DFT results

At the DFT-HSE06 level, the (11-20) face of trigonal Ca3N2 (calcium nitride) [P-3m1] (5.8 Å thin film) shows an E_vac − E_VBM of 3.4 eV.